SiH(CH3)2 adsorbed on Pt(111); r2SCAN+rVV10//rev-vdW-DF2 (remark: the same calculation in rev-vdW-DF2 missed its lab check; some starts fell apart, so it may be short-lived); formation energy (gas-phase references: CH4, SiH4, H2) -1.22 eV
monoclinic HfO2 (P21/c), vacancy of O, charge -2, spin 1, on the O site with 4 Hf at a mean 2.20 Å, about C1 symmetry, nucleus: Hf with 7 O at 2.06 to 2.24 Å, 3.42 Å from the atom with the most spin; r2SCAN on HSE06 geometries (remark: the ground state is unsure); Voronoi spin population of the atom 0.024 electrons
a regular Si-Si bond near the interface of SiO2 on Si(001) (model 2), 1.9 Å into the Si from interface 1, total charge 0, reaction: Si-Si + H2 → Si-H + H-Si; r2SCAN+rVV10 + transition-state theory with a kT/h prefactor (remark: one path at one site in one model; not checked against measurements); log10 of the forward rate constant (s⁻¹) from the ZPE-corrected barrier at 125 °C -10.0; log10 of the forward rate constant (s⁻¹) from the ZPE-corrected barrier at 400 °C -0.4; log10 of the ZPE-corrected reverse rate constant in s⁻¹ at 125 °C -9.3; log10 of the ZPE-corrected reverse rate constant in s⁻¹ at 400 °C 0.0
hexagonal La2O3 (P-3m1), interstitial Ag; DD-RSH-CAM (remark: a lower state may be missing; less sure for a partly filled d or f shell; r2SCAN misplaces the host's 4f levels; a charge may not be stable; the host's gap may be too wide; this method missed its lab check); E(3+/2+) - E_VBM 1.12 eV; E_CBM - E(3+/2+) 5.16 eV; E(2+/1+) - E_VBM 1.29 eV; E_CBM - E(2+/1+) 5.00 eV
non-crystalline In-Zn oxide of metal composition In:Zn = 1:1, Zn atom (bonded to 4 O; 3.35 Å from the defect) at an O vacancy holding two H (charge 0; as two H on metals; the missing O was bonded to 4 In; nearest metals In at 2.1 Å, In at 2.1 Å, In at 2.3 Å, In at 2.5 Å and In at 3.5 Å); HSE06 on r2SCAN geometries (remark: such values missed their lab check; a learned potential made the glass; includes a lasting rearrangement of the glass); QCC C_Q for Zn-67 11.2 MHz
gas-phase dissociation Cu(NMe2)⁺ → Cu⁺ + NMe2; ωB97M-V//ωB97X-D3(BJ) (remark: not checked against measurements; a structure keeps a stray imaginary mode); E_diss at 0 K 2.88 eV
amorphous InGaZnO4 of low density (4.75 g/cm³), O atom (bonded to 1 In and 3 Zn at 2.04 to 2.12 Å), defect-free, quenched sample 4; r2SCAN with semicore states (remark: such values missed their lab check; a learned potential made the glass); ¹⁷O QCC (C_Q) 2.56 MHz
reaction MoO2Br2(g) + 5 SiH3N(CH3)2(g) → MoSi2(s) + 5 CH3NCH2(g) + SiBr2(g) + 2 SiO(g) + 10 H2(g); ωB97M(2) with measured sublimation enthalpies and rev-vdW-DF2's formation energy of the solid (remark: the same calculation in ωB97M-V missed its lab check); ΔH_298K for the reaction 7.69 eV
oxidative addition reaction W(CO)5 + Si2H6 → W(SiH3)2(CO)5 in the gas phase; PW6B95-D3(BJ)//ωB97X-D3(BJ) (remark: the same calculation in ωB97M-V missed its lab check on transition metals' reaction enthalpies; the bond is only partly broken in the product); ΔH_rxn at 298 K -87.8 kJ mol⁻¹
H2F3⁻-induced splitting of Si(OSiH3)3-OH (SiO2 model cluster) at its Si–O bond under aqueous conditions, microsolvated by 3 extra waters, 1 mol/L etchant, associative route; B3LYP-D4/C-PCM (remark: this method missed its lab check); rise in G at 25 °C evaluated between the same two points as the ωB97M-V barrier 66.0 kJ mol⁻¹
gaseous BCl2(OH), name: dichloro(hydroxy)borane; r2SCAN-D4//ωB97X-D3(BJ) (remark: not checked against measurements; the ion is at best metastable); AEA -0.10 eV; vertical detachment energy of the anion 1.30 eV
silica (SiO2) (P3121), α-quartz, uniaxial compression along [2-1-10], all other stress components relaxed; RPBE; compressive Cauchy stress at a compressive strain of 0.8% 0.69 GPa; compressive Cauchy stress at a compressive strain of 2% 1.61 GPa; compressive Cauchy stress at a compressive strain of 4% 3.25 GPa; compressive Cauchy stress at a compressive strain of 6% 4.88 GPa; compressive Cauchy stress at a compressive strain of 8% 6.63 GPa; compressive Cauchy stress at a compressive strain of 10% 8.43 GPa